Simulation summary

Al2Mg3O6 [R3m, #160] / LMBJ / electron effective mass 0.46 electron masses
C13H16Ru [P2_12_12_1, #19] / r2SCAN+D3(BJ) (remark: doubtful: the cell isn't fully relaxed) / electron effective mass 3.62 electron masses
LuCa2SbO6 [C2/m, #12] / PBEsol+D3 / electron effective mass 0.41 electron masses
Ag3I2ClBr6 [C2/m, #12] / DFT (PBEsol) (remark: doubtful: the gap is so narrow that the bands may be inverted) / electron effective mass 0.23 electron masses
Sn3Nb2S10 [C2/m, #12], +4.5% shear deformation between [010] and [100] / r2SCAN+D3(BJ) / electron effective mass 1.01 electron masses
C6H16I2N2Pd [C2/c] / rVV10 / electron effective mass 1.06 electron masses
ordered RbTa0.25Nb0.75N2 [P-4, #81] / DFT (PBEsol) / electron effective mass 0.58 electron masses
Zn2SiSe4 [I-42d] / r2SCAN meta-GGA / electron effective mass 0.37 electron masses
C2H7N3O2 [P-1, #2], (010)-plane biaxial strain: +2.4% / rVV10 / electron effective mass 3.36 electron masses
CdKRbO2 [I4mm, #107], (001)-plane biaxial strain: -3% / r2SCAN meta-GGA / electron effective mass 0.72 electron masses
alpha-zinc pyrovanadate [C2/c, #15], pressurized to 1.5 GPa / r2SCAN meta-GGA (remark: doubtful) / electron effective mass 2.41 electron masses
SnAsS3 [R-3, #148], in the SnPS3 lattice / r2SCAN+rVV10 / electron effective mass 0.43 electron masses
silver chromium thiophosphate [P2/c, #13], ε_[001] = -2.4%, uniaxial / rev-vdW-DF2 (remark: not the ground state) / electron effective mass 1.50 electron masses
Al3SbO7 [R3m, #160] / r2SCAN meta-GGA / electron effective mass 0.53 electron masses
ordered Si0.5Ge0.5O2 [I-4, #82], +5.4% shear deformation between [100] and [001] / HSEsol / electron effective mass 0.53 electron masses
BiAs3Se6 [P21/m], -1.5% biaxial strain in the (001) plane / DFT (PBEsol) (remark: doubtful: it relaxed to a cell whose proportions differ from the given one's by over 8%) / electron effective mass 0.15 electron masses
CdBH5 [C2/c], -1% biaxial strain in the (001) plane / SOGGA / electron effective mass 0.57 electron masses
carbon diselenide [P4_2/mnm, #136], pressurized to 3 GPa / DFT-LDA / electron effective mass 0.68 electron masses
Zn4Cd2S5Te [P3, #143], -4.5% (0001) biaxial strain, out-of-plane dimension fixed / DFT (PBEsol) / electron effective mass 0.15 electron masses
C8H8OS2 [P-1], +1.5% biaxial strain in the (001) plane / rVV10 (remark: doubtful) / electron effective mass 4.35 electron masses
ordered Sc0.5Ga0.5YN2 [Cmmm, #65], in the ScIn2GaN4 lattice / HSE06 hybrid DFT / electron effective mass 0.28 electron masses
HgLi2SiS2Se2 [Fmm2, #42] / DFT (PBEsol) / electron effective mass 0.20 electron masses
ordered Cd0.6Zn0.4S0.2Se0.8 [R3m, #160] / DFT (PBEsol) / electron effective mass 0.07 electron masses
wurtz-stannite Cu2MgSiSe4, (010)-plane biaxial strain: +4.5% / DFT (PBEsol) / electron effective mass 0.10 electron masses
zinc diphosphide [Pna2_1, #33] / r2SCAN meta-GGA / electron effective mass 0.48 electron masses
ordered Al0.5Ga1.5O3 [R3, #146], (0001)-plane biaxial strain: +2% / GLLB-SC / electron effective mass 0.31 electron masses
RhTlCs2Cl6 [Fm-3m, #225] / HLE17 / electron effective mass 0.62 electron masses
chalcopyrite silver gallium ditelluride, ε_[110] = -0.5%, uniaxial / DFT (PBEsol) (remark: doubtful: the gap is so narrow that the bands may be inverted) / electron effective mass 0.03 electron masses
zirconium trisulphide [Cmcm, #63], pressurized to 4.5 GPa / TPSS / electron effective mass 0.74 electron masses
ordered SrAl0.5Ga0.5SnH [P3m1, #156] / SG4 / electron effective mass 0.25 electron masses
NiSrSO6 [P312, #149] / MS1 / electron effective mass 2.83 electron masses
VLaS4 [I4_1/a, #88] / AM05 (remark: doubtful) / electron effective mass 1.73 electron masses